iridium (100) surface, bare before adsorption, with 10.2 × 10¹⁴ O atoms/cm² adsorbed, removal of one surface atom as Ir(g), 1.18 nm² surface cell
functional: r2SCAN+rVV10
remark: not checked against measurements; a rebuilt layer, which a real surface needn't reach; an upper bound
E_rem, lowest value among the sites found, any ligands sourced from the surface: 8.81 eV